DFT results

- Rb2MgZn2Si2H10 (010) surface (space group C2/c, no. 15): r2SCAN meta-GGA E_surf 0.30 J/m2
- SrBi6O4(PO4)4 (space group P-1), (1-22) surface: r2SCAN meta-GGA E_surf 0.68 J/m2